Calculated properties

formula; space group; theory; remark; mixing energy relative to Pd2Au7 and Cu2Au7 in the P-31m structure [meV atom⁻¹]
CuPdAu7; P312, no. 149; revTPSS; doubtful: it includes the strain energy of another functional's geometry; -5.962